compound	space group	case	functional	remark	result
USnS	P4/nmm, tetragonal	-	MACE-MPA-0 (machine-learned potential)	-	V/N 23 Å³/atom
Ce2HfN2S2	I4/mmm, tetragonal	-	PBEsol	-	magnetic moment per atom 0.3 μB/atom
A15 V3Ir	-	[110], [001] shear strain component = +1.5%	LDA	-	E_strained − E_unstrained 0.975 meV per atom; shear stress τ 1.636 GPa
MnTiF6 (manganese(II) hexafluorotitanate)	P-1, triclinic	-	HSEsol	-	maximum atom-resolved spin moment 4.441 μB
Ca3Ti2O7	Cmc2_1, orthorhombic	ε_biax = +0.75% in the (001) plane	PBEsol	-	E_strained − E_unstrained 1.052 meV per atom; mean in-plane normal stress in the tension-positive convention 1.962 GPa
Ti2Ag	I4/mmm	+1.5% uniaxial strain along [100]	SevenNet-l3i5 (machine-learned potential)	-	E_strained − E_unstrained 0.633 meV per atom; stress along the uniaxial loading direction (positive for tension) 0.770 GPa
La2ZnPtO6	R-3, rhombohedral	-	TM	-	conduction-band effective mass 1.30 m_0
TaMoCo5Pt	P1	-	r2SCAN	doubtful	ΔE_f -0.1 eV per atom
Cd5SSeTe3	Cm, monoclinic	-	PET-OMat-S (machine-learned potential)	-	V/N 33 Å³/atom
NbCu7	Fm-3m	on the lattice of CrCu7	r2SCAN+rVV10	-	density of states N(E) averaged over approximately E_F ± 0.2 eV 0.918 states/eV per atom
C14H10P4	P-1, triclinic	-	rVV10	-	ΔE_f 0.0 eV per atom
β-manganese pyrovanadate	-	(001) in-plane biaxial strain of -2.4%, no out-of-plane cell relaxation	PET-OMat-S (machine-learned potential)	without LO-TO splitting	maximum zone-center phonon frequency (no LO-TO splitting) 866 cm-1
GaVO4 (gallium vanadate)	Cmcm, orthorhombic	-	DD-RSH-CAM	-	calculated lowest direct bandgap 6.545 eV
CuTaF6	P4_2/mcm, tetragonal	-	PBEsol	-	ΔE_f -2.6 eV per atom
MgCd6ZnS8	P-42m, tetragonal	at 2 gigapascals	LC-ωPBE	-	calculated energy gap 7.6 eV
Bi3SbV4O16	P2	-1.6% biaxial strain in the (100) plane	HSE06	-	calculated lowest direct bandgap 2.985 eV